GGA-PBEsol gives trigonal Cd5HgTe6 in P31m a directionally averaged hole effective mass (harmonic mean) of 0.122 m0, a VRH shear modulus G of 13.69 GPa, a modulus of elasticity (Hill average) of 36.96 GPa, a maximum zone-centre vibrational frequency of the computational cell of 153.2 cm-1, a formation energy referenced to the P63mc phases of CdTe and HgTe of 2.097 meV per atom and a ν_VRH of 0.350. HSE predicts that TiPSe in Immm (on the lattice of ZrPSe) has a density of states within about 0.2 eV of the Fermi energy of 0.180 states/eV per atom. r²SCAN predicts that tetragonal CsNa2RbS2 in P4mm has an electron effective mass of 0.30 m0. GGA-PBEsol predicts that orthorhombic GaInSb2 in Pmc21 has a θD from the mean sound velocity of 215.8 K. PET-OMat-S (machine-learned potential) gives orthorhombic Mo2Si4TaTi in Pmm2 a VRH shear modulus G of 64.42 GPa, a modulus of elasticity (Hill average) of 171.9 GPa, a ν_VRH of 0.334, a polycrystalline longitudinal elastic wave velocity vl of 5.963 km s⁻¹, an isotropic aggregate VS of 2.976 km s⁻¹ and a θD from the mean sound velocity of 401.2 K. r²SCAN gives Mg4TeSe3 in Pm-3m (+2% biaxial strain in the (111) plane, other dimensions held) (remark: without LO-TO splitting) a highest-frequency Γ mode without LO–TO splitting of 249 cm-1. vdW-DF-cx gives tetragonal AlO4RbSi in I-4 a directionally averaged hole effective mass (harmonic mean) of 1.988 m0. HISS gives MgHgIrCu3 in R3m a theoretical energy gap of 0.00 eV.